| compound | space group | functional | volume [Å³ per atom] |
|---|---|---|---|
| LiCuCl2 | P4/mmm | GGA-PBEsol | 15.9 |